DFT results

| crystal | case | method | remark | cobalt 2p3/2 electron binding energy below the Fermi level after calibration against a single experimental peak [eV] |
|---|---|---|---|---|
| pristine CoSi2(111) terminated by a complete Si–Co–Si triple layer | surface Co atom (bonded to 6 Si, and to Cl and Ta of the adsorbate; 0.5 Å below the adsorbate-free surface's top heavy atom) beside reacted TaCl5 (split into Cl3Ta (on Co and Si), Cl (on Si) and Cl (on Co and Si)), coverage 0.91 per nm² | r2SCAN ΔSCF on r2SCAN+rVV10 geometries | its lab check passed, but had no case like this; its calibration, in a metal, may not carry over; other products may be lower | 778.27 |